[r2SCAN meta-GGA] amorphous InGaZnO4 (cooled at 270 K/ps), O atom (bonded to 1 In and 3 Ga; 2.94 Å from the defect) at interstitial H (charge -1; as H on metal; nearest metals Zn at 1.6 Å, In at 1.9 Å, Zn at 2.9 Å, In at 3.1 Å and Ga at 3.2 Å) (remark: such values missed their lab check; a learned potential made the glass; usually not the lowest form at this charge): oxygen-17 quadrupolar coupling C_Q = 0.98 MHz, ηQ = 0.28